Calculated properties

[r2SCAN] β-Si3N4, Mg incorporated on the Si sublattice, defect charge of -2 (remark: such values missed their lab check): initial-state ΔEB(N 1s) w.r.t. perfect crystal (avg. of 3 atoms at r = 1.9 Å from defect center, lower-valued of 2 site types at this r) = -2.68 eV, N 1s BE shift vs. defect-free bulk in the initial-state approximation (single atom 1.9 Å from the defect centre, higher-valued of 2 environments at this distance) = -2.61 eV, initial-state N 1s core-level binding energy shift relative to the pristine crystal for an atom 3.0 Å from the defect center = -0.90 eV, initial-state N 1s core-level binding energy shift relative to the pristine crystal for an atom 3.3 Å from the defect center = -0.94 eV, initial-state N 1s core-level binding energy shift relative to the pristine crystal for an atom 3.4 Å from the defect center = -0.90 eV